Task: estimate the r²SCAN result for Co<sub>21</sub>Ge<sub>2</sub>B<sub>6</sub> [Fm-3m, cubic].
Answer: single-axis rms displacement u<sub>rms</sub> (Co, 0 K) 0.039 Å, single-axis rms displacement u<sub>rms</sub> (Ge, 0 K) 0.043 Å and single-axis rms displacement u<sub>rms</sub> (B, 0 K) 0.057 Å

Task: estimate the r2SCAN and r2SCAN+rVV10 result for MgGaAlTeSe<sub>3</sub> [P1, triclinic].
Answer: refractive index n for polarisation along θ = 85° from z, φ = 52° from x 2.401, refractive index n for polarisation along θ = 74° from z, φ = −39° from x 2.415 and refractive index n for polarisation along θ = 17° from z, φ = 158° from x 2.466